We ran r2SCAN on an O atom (bonded to 2 In and 2 Zn; 2.89 Å from the defect) at an O vacancy holding one H (charge -1; as H on metal; the missing O was bonded to 2 In and 1 Ga; nearest metals In at 2.0 Å, In at 2.1 Å, Ga at 2.1 Å, Zn at 2.7 Å and Zn at 3.2 Å) in amorphous In-Ga-Zn-O (In:Ga:Zn = 2:1:1) (remark: not checked against measurements; a learned potential made the glass; it may ionize in a larger cell; metals trap two of the electrons, and in HSE06 such forms are almost never as stable as charge +1; without the cell's charged background, about 0.2 eV higher per unit of positive charge; with the core hole its sign may differ) and found that its initial-state chemical shift of the O 1s binding energy from its mean in the defect-free film is 0.28 eV and its initial-state oxygen 1s core-electron binding energy minus that of the same atom without the defect is 0.07 eV. When the mean spectrum of 64 random O atoms in amorphous InGaZnO4 of low density (5.53 g/cm³) (defect-free, 1 eV broadening, energy scale calibrated to ZnO's measured peak) is calculated with r²SCAN with half a core hole (remark: not checked against measurements; a learned potential made the glass), the height of the only peak in the O K-edge absorption cross-section is 0.95 Mb. We ran HSE06 on substitutional platinum on the aluminum site in wurtzite AlN (P6_3mc) (charge 0, spin 3/2, about C3v symmetry, nucleus: Al with 4 N at 1.87 to 1.89 Å, 3.1 Å from the atom with the most spin, mean of 3 alike) (remark: the isotropic part lacks core polarization) and found that its smallest-magnitude principal value of the ²⁷Al hyperfine tensor is -0.12 MHz, its intermediate-magnitude principal value of the ²⁷Al hyperfine tensor is 0.50 MHz and its largest-magnitude principal value of the ²⁷Al hyperfine tensor is 1.64 MHz. We ran PBEsol ΔSCF on r²SCAN+rVV10 geometries on a C atom (bonded to 3 H and N; one of 4 alike) of intact adsorbed SiMe2(NMe2)2 on clean Pd(111) (θ = 0.95 nm⁻²) (remark: not checked against measurements) and found that its vacuum-referenced C 1s binding-energy shift (work function of the adsorbate-free surface added) vs. gas-phase SiMe2(NMe2)2 (C bonded to 3 H and N) is -0.30 eV. We ran a mean-field microkinetic model on rev-vdW-DF2 (worse than guessing on published processes) on thermal ALD of MoSi2 on Si-terminated hexagonal MoSi2(10-11) from Mo((CH3)3CN)2(N(CH3)2)2, then SiH4 (doses: 10 Pa for 2 s then 100 Pa for 10 s, with 5 s purges) (remark: this model missed its lab check; growth from the precursor alone may be false; the model has no sink for the precursor's carbon, so any that stays limits growth; saturation is unsure, as dense layers rebuild the surface; no growth of MoSi2, with solid Si3N4 favoured; that may be false, as this functional puts deposition too far uphill; a gap in growth may be false, as a full layer can jam in the model) and found that its net growth per cycle (GPC) of Mo at 300 °C is 0.00 atoms/nm² and its net growth per cycle (GPC) of Si at 300 °C is 0.00 atoms/nm². When the surface reaction Ru(CH2CHCHCH2)(CO)3_ads → Ru(CH2CHCHCH2)(CO)2_ads + CO_ads over Ru(0001) is calculated with harmonic transition-state theory on r²SCAN+rVV10//rev-vdW-DF2 (remark: the same calculation in rev-vdW-DF2 missed its lab check on barriers; a ligand is bound by another atom than usual), the log10 k_fwd (s⁻¹) at 200 °C is 6.1, the log10 k_fwd (s⁻¹) at 300 °C is 7.5 and the log10 k_fwd (s⁻¹) at 400 °C is 8.5. We ran HSE06 on a lanthanum–hydrogen defect pair (La_{Zr}–H_{i}) in zircon (ZrSiO4) (charge -1, spin 1/2, about C1 symmetry, nucleus: Si with 4 O at 1.59 to 1.68 Å, 3.94 Å from the atom with the most spin) (remark: this charge is never the stable one; the isotropic part lacks core polarization) and found that its ²⁹Si isotropic hf coupling (A_xx + A_yy + A_zz)/3 is -6.04 MHz and its b(²⁹Si) (A∥ = a + 2b) is -0.48 MHz. We ran G0W0@r²SCAN + r²SCAN relaxation energies on substitutional rhodium on the boron site in zinc blende BAs (remark: less sure for a partly filled d or f shell; may be too deep; not converged with the cell's size; not checked against measurements) and found that its transition level ε(0/-1) measured from the VBM is 1.56 eV.